DFT results

crystal	system	method	remark	mean chain tilt from the substrate normal [°]
bare (1$\bar{1}$02) surface of α-Al$_{2}$O$_{3}$	ordered monolayer of the amine C10H6F17N (R-NH2 → RNH2*, R = 1H,1H,2H,2H-perfluorodecyl), molecules packed at 3.08 per nm², 3 to a cell	rev-vdW-DF2	this kind of calculation missed its lab check; such tilts were far too large	38.3
bare Au(111)	ordered monolayer of the amine C18H39N (R-NH2 → RNH2*, R = octadecyl), 5.49 molecules per nm², 2 per cell	rev-vdW-DF2	this kind of calculation missed its lab check; such tilts were far too large; without the herringbone reconstruction; not every molecule is bonded to the surface	20
clean TiN(100)	ordered monolayer of the alcohol C18H38O (R-OH → RO* + ½ H2, R = octadecyl), molecules packed at 3.2 per nm², 2 to a cell	rev-vdW-DF2	this kind of calculation missed its lab check; such tilts were far too large	56
clean ZrN(100)	ordered monolayer of the amine C12H27N (R-NH2 → RNH2*, R = dodecyl), molecules packed at 3.82 per nm², 2 to a cell	rev-vdW-DF2	this kind of calculation missed its lab check; such tilts were far too large	49